Calculated properties

gas-phase ion-pair formation e⁻ + MgCp(NEt2) → Mg(NEt2)⁺ (rearranged) + Cp⁻ + e⁻ by ωB97M-V//ωB97X-D3(BJ) (remark: not checked against measurements) => thermodynamic threshold (T = 0 K) 8.39 eV
gas-phase ion-pair formation e⁻ + MnCp(C2Me2)(CO) → MnCp(C2Me2)⁻ + CO⁺ + e⁻, C2Me2: 2-butyne by ωB97M-V//ωB97X-D3(BJ) (remark: not checked against measurements; a ground state's spin is unsure) => thermodynamic threshold (T = 0 K) 14.39 eV
gas-phase ion-pair formation e⁻ + BMe2(hfac) → BMe2⁺ + hfac⁻ + e⁻, hfac: hexafluoroacetylacetonato by ωB97M-V//ωB97X-D3(BJ) (remark: not checked against measurements) => thermodynamic threshold (T = 0 K) 7.54 eV
the gas-phase ion-pair formation e⁻ + Co(CO)2(NO)(NCMe) → Co(CO)2(NCMe)⁺ (rearranged) + NO⁻ + e⁻, NCMe: acetonitrile by PBE0-D3(BJ)//ωB97X-D3(BJ) (remark: not checked against measurements) => thermodynamic threshold (T = 0 K) 7.40 eV
gas-phase dissociative ionization e⁻ + IrCp(CO)(thf) → Ir(CO)(thf)⁺ + Cp + 2 e⁻, thf: tetrahydrofuran by r2SCAN-D4//ωB97X-D3(BJ) (remark: not checked against measurements) => thermodynamic threshold (T = 0 K) 10.07 eV
gas-phase dissociative ionization e⁻ + SnH(NMe2)2 → SnH(NMe2) + NMe2⁺ (rearranged) + 2 e⁻ by B2GP-PLYP-D3(BJ)//ωB97X-D3(BJ) (remark: not checked against measurements) => thermodynamic threshold (T = 0 K) 6.70 eV
gas-phase dissociative ionization e⁻ + La(NEtMe)2(OH) → La(NEtMe)2 + OH⁺ + 2 e⁻ by B2GP-PLYP-D3(BJ)//ωB97X-D3(BJ) (remark: not checked against measurements) => thermodynamic threshold (T = 0 K) 18.16 eV
the gas-phase ion-pair formation e⁻ + CoCp(NH3) → CoCp⁻ + NH3⁺ + e⁻ by CCSD(T)//ωB97X-D3(BJ) (remark: not checked against measurements; some of this molecule's thresholds have a large triples correction; a structure keeps a stray imaginary mode) => thermodynamic threshold (T = 0 K) 10.77 eV
the gas-phase ion-pair formation e⁻ + MgCp(iPr) → MgCp⁻ + iPr⁺ + e⁻ by r2SCAN-D4//ωB97X-D3(BJ) (remark: not checked against measurements) => thermodynamic threshold (T = 0 K) 8.57 eV
gas-phase dissociative electron attachment e⁻ + SbH2(OSiMe3) → SbH(OSiMe3)⁻ + H by B2GP-PLYP-D3(BJ)//ωB97X-D3(BJ) (remark: not checked against measurements) => thermodynamic threshold (T = 0 K) 1.34 eV
gas-phase dissociative ionization e⁻ + AlMe2(CH2SiMe3) → AlMe2 + CH2SiMe3⁺ (rearranged) + 2 e⁻ by CCSD(T)//ωB97X-D3(BJ) (remark: not checked against measurements) => thermodynamic threshold (T = 0 K) 10.14 eV
the gas-phase ion-pair formation e⁻ + Nb(O)HEt2 → NbHEt2⁺ + O⁻ + e⁻ by r2SCAN-D4//ωB97X-D3(BJ) (remark: not checked against measurements) => thermodynamic threshold (T = 0 K) 12.54 eV
gas-phase dissociative ionization e⁻ + BPhCl2 → BPhCl⁺ + Cl + 2 e⁻ by B2GP-PLYP-D3(BJ)//ωB97X-D3(BJ) (remark: not checked against measurements) => thermodynamic threshold (T = 0 K) 11.45 eV
the gas-phase dissociative ionization e⁻ + Ti(NCO)(NMe2)3 → Ti(NMe2)3 + NCO⁺ + 2 e⁻ by ωB97M-V//ωB97X-D3(BJ) (remark: not checked against measurements) => thermodynamic threshold (T = 0 K) 16.48 eV
gas-phase dissociative electron attachment e⁻ + Hf(iPr)(NMe2)3 → Hf(iPr)(NMe2)2 + NMe2⁻ by r2SCAN-D4//ωB97X-D3(BJ) (remark: not checked against measurements) => thermodynamic threshold (T = 0 K) 3.58 eV
gas-phase dissociative electron attachment e⁻ + Ti(NHMe)(NMe2)3 → Ti(NMe2)3⁻ + NHMe by PBE0-D3(BJ)//ωB97X-D3(BJ) (remark: not checked against measurements; a ground state's spin is unsure) => thermodynamic threshold (T = 0 K) 3.37 eV
gas-phase ion-pair formation e⁻ + NbCl4(NEtMe) → NbCl3(NEtMe)⁺ + Cl⁻ + e⁻ by PBE0-D3(BJ)//ωB97X-D3(BJ) (remark: not checked against measurements) => thermodynamic threshold (T = 0 K) 6.42 eV
gas-phase dissociative ionization e⁻ + Ti(OMe)3(OSiMe3) → Ti(OMe)2(OSiMe3)⁺ + OCH3 + 2 e⁻ by PBE0-D3(BJ)//ωB97X-D3(BJ) (remark: not checked against measurements) => thermodynamic threshold (T = 0 K) 10.43 eV
gas-phase dissociative ionization e⁻ + Co(CO)(NO)(py) → Co(NO)(py)⁺ (rearranged) + CO + 2 e⁻, py: pyridine by ωB97M-V//ωB97X-D3(BJ) (remark: not checked against measurements; spin-contaminated; a ground state's spin is unsure) => thermodynamic threshold (T = 0 K) 6.92 eV
the gas-phase ion-pair formation e⁻ + Hf(NMe2)3(OAc) → Hf(NMe2)2(OAc)⁺ + NMe2⁻ + e⁻ by ωB97M-V//ωB97X-D3(BJ) (remark: not checked against measurements) => thermodynamic threshold (T = 0 K) 8.57 eV
gas-phase dissociative ionization e⁻ + HfMe(NMe2) → HfMe + NMe2⁺ (rearranged) + 2 e⁻ by CCSD(T)//ωB97X-D3(BJ) (remark: not checked against measurements; the spin-orbit correction may lower a closed shell slightly too much) => thermodynamic threshold (T = 0 K) 9.84 eV
gas-phase dissociative electron attachment e⁻ + PMe2(NEt2) → PMe2⁻ + NEt2 by CCSD(T)//ωB97X-D3(BJ) (remark: not checked against measurements) => thermodynamic threshold (T = 0 K) 2.34 eV
gas-phase dissociative ionization e⁻ + SeMe(NEt2) → SeMe + NEt2⁺ (rearranged) + 2 e⁻ by r2SCAN-D4//ωB97X-D3(BJ) (remark: not checked against measurements) => thermodynamic threshold (T = 0 K) 7.04 eV
gas-phase dissociative electron attachment e⁻ + WCl5(NMe3) → WCl4(NMe3) + Cl⁻ by ωB97M-V//ωB97X-D3(BJ) (remark: not checked against measurements) => thermodynamic threshold (T = 0 K) -1.22 eV